Within B3LYP-D4/C-PCM, the second transition state of In-O bond breaking during aqueous etching of In₂O₃ with HF (modeled by the In(OH)₂(H₂O)-OIn(OH)₂(H₂O) cluster) (3 further explicit waters, etchant at 1 mol/L, a path on which the metal first binds the new group; at this point: In-O breaks) is found to have an imaginary frequency magnitude of 90 cm-1. the first-order saddle point on the gas-phase protolysis pathway from Sn(CH₃)₄ + HBr to Sn(CH₃)₃Br + CH₄ (reaction path with 2S+1 = 1) was studied in ωB97X-D3(BJ), where its imaginary frequency magnitude equals 1062 cm-1 and its Hirshfeld group charge Q of the atoms originating from the first reactant equals 0.28 e. Within ωB97X-D3(BJ), the transition state for the gas-phase ligand-exchange reaction CrO₂Cl₂ + SiH₂I₂ → CrO₂ClI + SiH₂ClI (reaction path with 2S+1 = 1) is found to have an imaginary frequency magnitude of 97 cm-1 and a Hirshfeld group charge Q of the atoms originating from the first reactant of -0.11 e. the transition state of the gas-phase ligand exchange Rh(Me-amd)(CO)2 + SiH2Cl2 → RhCl(CO)2 + SiH2ClN(C(CH3)(NCH3))(CH3) (singlet path; Me-amd: N,N'-dimethylacetamidinate) was studied in ωB97X-D3(BJ), where its imaginary frequency magnitude equals 59 cm-1 and its Hirshfeld group charge Q of the atoms originating from the first reactant equals 0.44 e. the transition state of the gas-phase protolysis WHCp2F + HF → WCp2F2 + H2 (reaction path with 2S+1 = 1) was studied in ωB97X-D3(BJ), where its imaginary frequency magnitude equals 123 cm-1, its tungsten–hydrogen interatomic distance for the additional bond joining the reactants equals 1.65 Å, its Mayer bond order of the additional W–H bond between the two reactants equals 0.83 and its Hirshfeld group charge Q of the atoms originating from the first reactant equals 0.46 e.